Simulation summary

DFT (r2SCAN) predicts that interstitial potassium diffusion in cubic O₃Y₂ (space group Ia-3, no. 206) (path: the lowest for long-range travel, charge +1) (remark: not checked against measurements) has a lowest principal value of the saddle's elastic dipole less the ground state's orientation average (positive if it expands the crystal) of -3.6 eV, a middle principal value of the saddle's elastic dipole less the ground state's orientation average (positive if it expands the crystal) of 5.8 eV and a highest principal value of the saddle's elastic dipole less the ground state's orientation average (positive if it expands the crystal) of 12.2 eV.

hybrid DFT (HSE06) predicts that Cl migration by the vacancy mechanism in alpha-quartz GeO2 (space group P3121) (path: the lowest for long-range travel along one line, on O's site, paired with a vacancy of O, charge +3) (remark: the pair may not be bound; a rival form or path lies close; depends on the cell's size; not checked against measurements) has a lowest principal value of the saddle's elastic dipole less the ground state's orientation average (positive if it expands the crystal) of -23.4 eV, a middle principal value of the saddle's elastic dipole less the ground state's orientation average (positive if it expands the crystal) of 0.6 eV and a highest principal value of the saddle's elastic dipole less the ground state's orientation average (positive if it expands the crystal) of 5.8 eV.

DFT (PBEsol) gives Pd migration by the interstitial mechanism in θ-Al2O3 (space group C2/m) (path: the lowest for long-range travel along one line, charge +2) (remark: a rival form or path lies close; not checked against measurements) a lowest principal value of the saddle's elastic dipole less the ground state's orientation average (positive if it expands the crystal) of -9.6 eV, a middle principal value of the saddle's elastic dipole less the ground state's orientation average (positive if it expands the crystal) of 7.2 eV and a highest principal value of the saddle's elastic dipole less the ground state's orientation average (positive if it expands the crystal) of 13.9 eV.